Relaxed structures from a DFT study of P on N's site next to a vacancy of N in GaN (P63mc)

They can include metastable forms, forms that only their symmetry keeps from distorting, and reference structures, such as a clean host or a free molecule. Many lattices were held, and may come from another functional. Learned potentials proposed many of the starting structures, and made any amorphous part.

A supercell with the defect (36 Ga, 34 N and 1 P atoms, net moment 1 μB), relaxed in r2SCAN:
71
Lattice="-7.9599 2.7574 5.1846 7.9599 -2.7574 5.1846 4.7759 8.2721 5.1846" pbc="T T T"
N 0.015 1.826 1.955
Ga -1.579 0.904 2.579
Ga 1.6 0.897 2.584
N 6.393 -1.791 4.516
N -1.618 0.97 4.534
N 1.651 0.972 4.535
N 4.79 0.932 4.55
N -3.184 3.682 4.555
N 0.037 3.652 4.56
N 3.21 3.722 4.589
Ga 3.142 7.4 5.091
Ga 4.821 -0.903 5.185
Ga 0.019 1.814 5.176
Ga 6.372 1.843 5.2
Ga -3.207 1.857 5.182
Ga 3.226 1.882 5.189
Ga -1.557 4.527 5.215
Ga 1.607 4.6 5.217
Ga 4.76 4.715 5.219
N 3.131 7.383 7.028
N 6.409 7.376 7.026
N 4.784 -0.932 7.133
N -3.195 1.838 7.13
N 0.012 1.839 7.125
N 3.204 1.818 7.131
N 6.38 1.791 7.145
N -0.013 7.331 7.145
N -4.764 4.597 7.161
N -1.558 4.579 7.168
N 1.685 4.578 7.174
N 7.85 4.577 7.166
Ga 4.767 6.325 7.302
Ga -1.594 0.947 7.764
Ga 1.601 0.934 7.768
Ga 4.783 0.893 7.785
Ga 7.978 0.901 7.792
Ga 3.31 3.634 7.822
Ga 6.245 3.611 7.827
Ga -3.172 3.671 7.789
Ga 0.05 3.67 7.795
Ga 9.484 3.669 7.785
Ga -4.783 6.432 7.822
Ga -1.588 6.419 7.824
Ga 1.605 6.436 7.771
Ga 7.939 6.432 7.765
Ga 0.018 9.17 7.77
P 4.774 6.378 9.558
N -3.197 9.279 9.629
N 1.594 0.945 9.705
N 0.007 3.69 9.741
N 9.527 3.667 9.722
N 1.493 6.441 9.731
N 8.043 6.428 9.719
N 0.004 9.181 9.712
N 3.15 3.614 9.768
N 6.403 3.587 9.773
N -1.654 6.452 9.779
Ga -1.574 10.143 10.276
Ga 3.173 1.802 10.396
Ga 0.016 1.85 10.372
Ga 1.595 4.603 10.379
Ga 7.95 4.591 10.376
Ga -0.073 7.359 10.395
Ga 3.004 7.438 10.4
Ga 6.543 7.438 10.397
Ga 4.782 4.369 10.473
N 1.597 4.593 12.334
N 3.115 7.372 12.335
N 6.395 7.364 12.328
N 4.776 4.559 12.386
Ga 4.758 6.448 12.879

A supercell with the defect (36 Ga, 34 N and 1 P atoms, net moment 1 μB), relaxed in HSE06:
71
Lattice="-7.9599 2.7574 5.1846 7.9599 -2.7574 5.1846 4.7759 8.2721 5.1846" pbc="T T T"
N 0.015 1.826 1.956
Ga -1.581 0.906 2.579
Ga 1.6 0.899 2.585
N 6.392 -1.792 4.518
N -1.619 0.97 4.535
N 1.651 0.972 4.537
N 4.79 0.932 4.552
N -3.184 3.682 4.557
N 0.037 3.651 4.561
N 3.208 3.72 4.586
Ga 3.142 7.399 5.09
Ga 4.82 -0.903 5.185
Ga 0.019 1.814 5.177
Ga 6.371 1.843 5.199
Ga -3.206 1.857 5.183
Ga 3.225 1.883 5.189
Ga -1.556 4.526 5.214
Ga 1.608 4.6 5.215
Ga 4.761 4.712 5.201
N 3.13 7.386 7.028
N 6.411 7.379 7.026
N 4.783 -0.929 7.134
N -3.195 1.838 7.131
N 0.011 1.838 7.127
N 3.202 1.817 7.133
N 6.381 1.791 7.146
N -0.011 7.333 7.146
N -4.764 4.597 7.161
N -1.56 4.578 7.168
N 1.682 4.579 7.173
N 7.853 4.578 7.166
Ga 4.767 6.339 7.299
Ga -1.595 0.947 7.766
Ga 1.6 0.932 7.769
Ga 4.783 0.895 7.785
Ga 7.978 0.899 7.791
Ga 3.298 3.628 7.827
Ga 6.258 3.606 7.833
Ga -3.173 3.671 7.789
Ga 0.047 3.67 7.795
Ga 9.486 3.669 7.786
Ga -4.784 6.432 7.817
Ga -1.586 6.419 7.819
Ga 1.606 6.436 7.772
Ga 7.938 6.432 7.765
Ga 0.019 9.171 7.771
P 4.775 6.377 9.559
N -3.196 9.279 9.627
N 1.594 0.943 9.706
N 0.006 3.689 9.742
N 9.527 3.668 9.722
N 1.494 6.441 9.733
N 8.043 6.429 9.721
N 0.005 9.182 9.714
N 3.148 3.612 9.772
N 6.405 3.585 9.778
N -1.65 6.45 9.776
Ga -1.574 10.142 10.275
Ga 0.016 1.85 10.371
Ga 3.171 1.8 10.396
Ga 1.593 4.603 10.38
Ga 7.951 4.592 10.377
Ga -0.074 7.359 10.393
Ga 3.001 7.44 10.402
Ga 6.547 7.441 10.399
Ga 4.781 4.363 10.471
N 1.595 4.593 12.336
N 3.116 7.373 12.335
N 6.397 7.364 12.329
N 4.776 4.558 12.384
Ga 4.76 6.449 12.875

A supercell with the defect (36 Ga, 34 N and 1 P atoms, net moment 1 μB), relaxed in PBEsol:
71
Lattice="-7.9599 2.7574 5.1846 7.9599 -2.7574 5.1846 4.7759 8.2721 5.1846" pbc="T T T"
N 0.015 1.825 1.956
Ga -1.579 0.904 2.58
Ga 1.599 0.895 2.586
N 6.394 -1.791 4.517
N -1.618 0.971 4.534
N 1.651 0.973 4.536
N 4.79 0.932 4.55
N -3.184 3.683 4.556
N 0.037 3.651 4.56
N 3.209 3.721 4.588
Ga 3.14 7.399 5.092
Ga 4.821 -0.903 5.186
Ga 0.019 1.813 5.178
Ga 6.372 1.842 5.2
Ga -3.207 1.857 5.183
Ga 3.225 1.882 5.19
Ga -1.557 4.527 5.214
Ga 1.606 4.6 5.217
Ga 4.759 4.711 5.215
N 3.129 7.383 7.029
N 6.411 7.374 7.027
N 4.784 -0.93 7.133
N -3.195 1.838 7.13
N 0.011 1.838 7.126
N 3.204 1.819 7.132
N 6.38 1.792 7.145
N -0.013 7.332 7.145
N -4.764 4.597 7.16
N -1.559 4.579 7.167
N 1.681 4.579 7.173
N 7.854 4.578 7.165
Ga 4.766 6.323 7.297
Ga -1.594 0.947 7.766
Ga 1.601 0.934 7.769
Ga 4.784 0.895 7.786
Ga 7.978 0.899 7.792
Ga 3.305 3.637 7.821
Ga 6.252 3.613 7.827
Ga -3.172 3.671 7.789
Ga 0.049 3.67 7.795
Ga 9.485 3.668 7.786
Ga -4.783 6.432 7.821
Ga -1.588 6.419 7.823
Ga 1.604 6.436 7.772
Ga 7.94 6.432 7.766
Ga 0.019 9.171 7.771
P 4.775 6.378 9.555
N -3.197 9.278 9.63
N 1.594 0.944 9.705
N 0.007 3.689 9.741
N 9.526 3.667 9.722
N 1.492 6.44 9.731
N 8.044 6.428 9.72
N 0.005 9.182 9.712
N 3.15 3.616 9.767
N 6.403 3.588 9.773
N -1.653 6.451 9.778
Ga -1.574 10.142 10.277
Ga 0.016 1.85 10.373
Ga 3.173 1.802 10.395
Ga 1.595 4.603 10.38
Ga 7.949 4.592 10.377
Ga -0.073 7.36 10.394
Ga 3.002 7.439 10.4
Ga 6.546 7.44 10.397
Ga 4.781 4.367 10.474
N 1.597 4.592 12.334
N 3.116 7.372 12.335
N 6.395 7.364 12.329
N 4.776 4.559 12.386
Ga 4.759 6.449 12.877

A supercell with the defect (36 Ga, 34 N and 1 P atoms, net moment 1 μB), relaxed in RPBE:
71
Lattice="-7.9599 2.7574 5.1846 7.9599 -2.7574 5.1846 4.7759 8.2721 5.1846" pbc="T T T"
N 0.015 1.829 1.957
Ga -1.575 0.9 2.581
Ga 1.597 0.894 2.585
N 6.395 -1.791 4.517
N 4.791 0.931 4.549
N -1.616 0.97 4.534
N 1.651 0.972 4.535
N -3.183 3.683 4.556
N 0.039 3.652 4.561
N 3.21 3.722 4.592
Ga 3.14 7.398 5.091
Ga 4.822 -0.903 5.186
Ga 0.02 1.813 5.177
Ga 6.373 1.841 5.201
Ga -3.207 1.856 5.183
Ga 3.227 1.881 5.191
Ga -1.555 4.528 5.213
Ga 1.606 4.601 5.22
Ga 4.759 4.708 5.229
N 3.134 7.379 7.031
N 6.405 7.372 7.029
N 4.785 -0.934 7.134
N -3.197 1.837 7.13
N 0.012 1.84 7.125
N 3.208 1.824 7.132
N 6.378 1.799 7.146
N -0.014 7.329 7.145
N -4.764 4.597 7.161
N -1.554 4.579 7.168
N 1.696 4.578 7.176
N 7.839 4.578 7.167
Ga 4.766 6.306 7.297
Ga -1.593 0.948 7.764
Ga 1.604 0.939 7.768
Ga 4.785 0.892 7.786
Ga 7.977 0.906 7.792
Ga 6.217 3.628 7.818
Ga -3.17 3.671 7.787
Ga 0.058 3.671 7.795
Ga 3.34 3.651 7.812
Ga 9.475 3.669 7.785
Ga -4.785 6.432 7.824
Ga -1.588 6.418 7.827
Ga 1.606 6.435 7.773
Ga 7.936 6.432 7.767
Ga 0.018 9.169 7.769
P 4.774 6.375 9.552
N -3.198 9.273 9.632
N 1.595 0.945 9.705
N 0.009 3.691 9.741
N 9.523 3.667 9.722
N 1.49 6.441 9.732
N 8.043 6.427 9.72
N 0.005 9.181 9.711
N 3.153 3.618 9.761
N 6.4 3.59 9.767
N -1.657 6.45 9.783
Ga -1.576 10.141 10.275
Ga 3.174 1.803 10.394
Ga 0.017 1.851 10.374
Ga 1.599 4.604 10.377
Ga 7.945 4.591 10.375
Ga -0.076 7.36 10.398
Ga 3.005 7.436 10.399
Ga 6.542 7.438 10.396
Ga 4.782 4.369 10.479
N 1.598 4.593 12.333
N 3.112 7.371 12.336
N 6.393 7.365 12.329
N 4.776 4.56 12.391
Ga 4.756 6.448 12.875
